Compound; Space group; Theory; Theoretical band gap [eV]
TiPdAl; P-62m; MS-PBEl; 0.00